Compound & Space group & Case & Method & Remark & Result \\
\hline
K$_{2}$Cd$_{2}$OSe$_{2}$ & C2/m, #12 & calculated at 300 K & r2SCAN+rVV10 & - & size of cubic forces relative to harmonic forces in per cent for classical thermal motion 25; percentage contribution of four-phonon processes to the scattering of heat-carrying phonons 14; coherence contribution to lattice thermal conductivity in percent 12 \\
BaHfGeO$_{5}$ & C2/c, #15 & - & DFT (r2SCAN) & has imaginary modes & phonon ω$_{min}$ (imaginary modes negative) -13 cm^-1; max. phonon frequency 859 cm^-1 \\